We ran r²SCAN+rVV10 on Al2MgSe2Te2 (C2, #5) (remark: without LO-TO splitting) and found that its highest phonon wavenumber at q = 0 (without LO–TO splitting) is 361 1/cm.

We ran r²SCAN on cubic Ca2Sn (remark: without LO-TO splitting) and found that its highest phonon wavenumber at q = 0 (without LO–TO splitting) is 177 1/cm.

We ran r²SCAN+U on La2Mo2O7 (Pnnm, #58) (remark: has imaginary modes; without LO-TO splitting) and found that its highest phonon wavenumber at q = 0 (without LO–TO splitting) is 721 1/cm.

When B6Ba2CaO12 (R-3c, #167) is calculated with r²SCAN (remark: without LO-TO splitting), the highest phonon wavenumber at q = 0 (without LO–TO splitting) is 1539 1/cm.

When Ag2F6Mn (P42/mnm, #136) is calculated with r²SCAN+U (remark: has imaginary modes; without LO-TO splitting), the highest phonon wavenumber at q = 0 (without LO–TO splitting) is 614 1/cm.

We ran r²SCAN on F9SbSn3 (Pbcm, #57) (remark: without LO-TO splitting) and found that its highest phonon wavenumber at q = 0 (without LO–TO splitting) is 568 1/cm.

When Sr6YAl(BO3)6 (R-3) is calculated with r²SCAN (remark: without LO-TO splitting), the highest phonon wavenumber at q = 0 (without LO–TO splitting) is 1338 1/cm.

When BaMo3Te3 (P63/m, #176) is calculated with r²SCAN+rVV10 (remark: without LO-TO splitting), the highest phonon wavenumber at q = 0 (without LO–TO splitting) is 265 1/cm.